Simulation summary

formula & space group & case & theory & remark & result \\
\hline
LiBGeO$_{4}$ & I-4, No. 82 & Hg at the Li position, -1.2% biaxial strain in the (001) plane, 1/8 doping & PBE+D3(BJ) & doubtful: it includes the strain energy of another functional's geometry & substitution energy 6.68 eV \\
B$_{6}$P & R-3m, No. 166 & (0001) surface, 7.9-Å-thick slab & HSE06 hybrid DFT & - & computed smallest direct gap 2.286 eV \\
ZnBeSe$_{2}$ & I-42d, No. 122 & (110) surface, 7.8-Å-thick slab & DFT (PBE) & - & ionization energy 5.90 eV \\
Al$_{2}$CuAg$_{2}$ & - & (001)-cut slab, ~9 Å slab cut parallel to {110} of the tetragonal parent structure, with Au occupying the outermost Ag sites & DFT (PBE) & - & mean distance to the nearest neighbour 2.571 Å; height between the outermost atoms 7.476 Å; distance from a replaced site to the nearest atom of the rest of the film 2.553 Å \\
AlInS$_{3}$ & R-3, No. 148 & (10-10) surface, 5.5-Å-thick slab & HSE06@PBE & - & ionization energy 7.10 eV \\
RuTe2 & Pa-3 & I substituting for Te, 1 in 16 & DFT (PBE) & - & substitution energy 0.79 eV \\
GeP & - & neutral vacant Ge site (site 3 of 3) in a sheet, 36-atom simulation cell & HSE06 hybrid DFT & doubtful & ionization energy 5.52 eV \\
Sn$_{3}$N$_{4}$ & P31c, No. 159 & Ce at the Sn position (site 1 of 2), 1 out of 12 & r2SCAN meta-GGA & doubtful: it includes the strain energy of another functional's geometry & substitution energy -3.15 eV \\